{"formula": "the reaction CH3CH(CH3)OH* → CH3CH(CH2)OH* + H* on Ru(0001) precovered with 1.3 cod per nm²", "case": "1.59 nm² cell, cod: 1,5-cyclooctadiene", "xc": "rev-vdW-DF2", "remark": "this method missed its lab check on clean surfaces' barriers; the clean surface's cell may differ in width", "E_TS(covered) − E_TS(clean), both relative to the gas phase [eV]": 0.29}